Simulation summary

Within DFT (r2SCAN), MgSc₂O in No. 166 is found to have a resistivity at 300 K of a square wire 8 nm wide in r2SCAN, with any correction for spin-orbit coupling of 66.3 μΩ cm, a Drude lifetime of the electrons at 300 K in r2SCAN, with any correction for spin-orbit coupling of 10.3 fs, a phonon-limited resistivity at 77 K by Ziman's formula in r2SCAN, with any correction for spin-orbit coupling of 4.56 μΩ cm, a plasma energy in r2SCAN, with any correction for spin-orbit coupling of 3.09 eV, a rise of the phonon-limited resistivity with temperature at 300 K in r2SCAN, with any correction for spin-orbit coupling of 0.406 % per K and a ratio of the highest to the lowest resistivity by direction in r2SCAN, with any correction for spin-orbit coupling of 1.29.

hexagonal GaYO₃ in No. 185 (wavelength: 213, thickness: 1000, diameter: 30, bias: 2, gap: HSE06, bands: semilocal, electron mobility: 100, hole mobility: 10, permittivity: 13.8) was studied in a photodiode's simulation (drift-diffusion from r2SCAN and HSE06, with an input set by hand) (remark: with an input set by hand), where its photodiode bandwidth equals 17.20 GHz, its quantum efficiency at 213 nm equals 100 %, its bandwidth-efficiency product equals 17.20 GHz and its saturation current density equals 3003.9 A/cm².

The (101) face of Al₃Sc₂ in No. 43 was studied in DFT (r2SCAN), where its surface energy equals 1.41 J/m2.

Within Boltzmann equation in the hybrid HSE06, magnesium germanium diphosphide in No. 122 is found to have a share of the lattice thermal conductivity that is tunnelling between modes at 300 K by the Boltzmann equation in HSE06 of 0.88 %, a ratio of the best direction's lattice thermal conductivity to the worst's at 300 K by the Boltzmann equation in HSE06 of 1.14, a lattice thermal conductivity in its worst direction at 300 K by the Boltzmann equation in HSE06 of 23.16 W/(m K), a mean width of the phonons, as a share of their frequency, at 300 K by the Boltzmann equation in HSE06 of 0.67 %, a mean lattice thermal conductivity at 300 K by the Boltzmann equation in HSE06 of 24.22 W/(m K) and a mean lattice thermal conductivity in HSE06 at 300 K in grains of 20 nm of 4.76 W/(m K).

CaSr₃O₄ in No. 221 was studied in DFT (r2SCAN), where its density equals 4.64 g/cm³, its energy above competing phases equals 37 meV/atom and its cohesive energy equals 5.35 eV/atom.

Within r2SCAN with the coupling to phonons, La₄P₃Se in No. 65 is found to have a Sommerfeld coefficient γ in r2SCAN, with any correction for spin-orbit coupling of 5.77 mJ/(mol K²).

Within DFT (r2SCAN), TiMnLiO₄ in No. 95 is found to have a volume of 10.5 Å³/atom.

SnMg₂GeP₄ in No. 82 was studied in DFT (r2SCAN), where its density equals 3.22 g/cm³, its energy above competing phases equals 7 meV/atom and its cohesive energy equals 3.42 eV/atom.

orthorhombic barium indium oxide was studied in DFT (r2SCAN), where its static dielectric constant equals 14.3.

SnMgP₂ in No. 122 (temperature: 900, bands: hse06, carriers: electrons, doping: 19) was studied in AMSET without the carriers' screening of phonons (r2SCAN's bands fitted to HSE06's, with spin-orbit coupling), where its Seebeck coefficient with 10¹⁹ electrons per cm³ at 900 K by AMSET equals -339 μV/K, its peak power factor with electrons at 900 K by AMSET equals 38.0 μW/(cm K²), its peak power factor with electrons at 900 K by AMSET along the best axis equals 44.7 μW/(cm K²), its ratio of the best axis's peak power factor with electrons at 900 K by AMSET to the worst axis's at that doping equals 1.8 and its peak figure of merit with electrons at 900 K for an assumed lattice equals 0.92.

Within r2SCAN+rVV10, Ag₂BaKTe₄ in No. 107 is found to have a calculated band gap of 0.00 eV.

ScPt2 in Fd-3m was studied in DFT (r2SCAN), where its spin polarisation of the current, negative for the minority spin equals 0.00 %, its lowest plasma frequency of any direction equals 3.90 eV, its highest plasma frequency of any direction equals 3.90 eV, its resistivity times mean free path equals 13.0 10⁻¹⁶ Ω m², its resistivity times mean free path, along the best axis equals 13.0 10⁻¹⁶ Ω m² and its resistivity times mean free path, along the worst axis equals 13.0 10⁻¹⁶ Ω m².

Al₄Co₂Mn in No. 139 was studied in Meep, on r2SCAN, where its wire-grid extinction ratio at 193 nm equals 21.0 dB and its wire-grid transmittance at 193 nm equals 34 %.

HgMg₂S₃ in No. 43 was studied in DFT (r2SCAN), where its formation energy equals -1.17 eV/atom.

Within DD-r2SCANH with spin-orbit coupling, Mg2CdO3 in P-3m1 is found to have an excess of the least direct gap over the band gap by DD-r2SCANH of 0.18 eV.

Bi₂Ca₃O in No. 63 was studied in r2SCAN+rVV10, where its contrast of the reflectance between polarisations at 633 nm equals 86 points, its mean ε2 of the transitions between bands from 800 to 2500 nm equals 0.6, its mean absorption of a small sphere in water from 700 to 1350 nm equals 11.4 μm² per μm³ and its mean absorption of a small sphere in water from 400 to 700 nm equals 23.0 μm² per μm³.

rutile ZnF2 in P42/mnm was studied in r2SCAN0 (remark: without LO-TO splitting), where its highest zone-center phonon equals 538 cm-1. Experiment gives it a highest zone-centre phonon of 522 cm⁻¹ (rutile, B2g Raman).

Within DFT (r2SCAN), Cd2MnS3 in Cm is found to have a bulk modulus of 60 GPa.

Ir₆Ca₅O₁₈ in No. 204 was studied in DFT (r2SCAN), where its chroma C* equals 7, its lightness L* equals 52, its redness a* equals 3, its yellowness b* equals -6, its share of sunlight that a flat surface absorbs equals 75 % and its transmittance of daylight through a film 10 nm thick equals 69 %.

Within DFT (r2SCAN), Pb₃Sr₇N₂ in No. 65 is found to have a bulk modulus of 39 GPa.

KScC₂O₆ in No. 148 (temperature: 300) was studied in Boltzmann equation in the hybrid HSE06, where its mean lattice thermal conductivity at 300 K by the Boltzmann equation in HSE06 equals 1.91 W/(m K), its lattice thermal conductivity in its worst direction at 300 K by the Boltzmann equation in HSE06 equals 0.79 W/(m K), its ratio of the best direction's lattice thermal conductivity to the worst's at 300 K by the Boltzmann equation in HSE06 equals 3.14, its mean width of the phonons, as a share of their frequency, at 300 K by the Boltzmann equation in HSE06 equals 5.27 % and its share of the lattice thermal conductivity that is tunnelling between modes at 300 K by the Boltzmann equation in HSE06 equals 17.28 %.

Within r2SCAN+rVV10, diindium sulfide in No. 164 is found to have a calculated band gap of 0.00 eV.

Within DFT (r2SCAN), the (113) face of Ga₅CoHf in No. 123 (without spin polarization) is found to have a work function of 4.33 eV.

Tl₂P₂S₆ in No. 71 was studied in BSE on r2SCAN, where its linear dichroism of the S K edge equals 0.23 Mb and its depth of the S K edge's first peak under the conduction band by the Bethe-Salpeter equation equals 0.1 eV.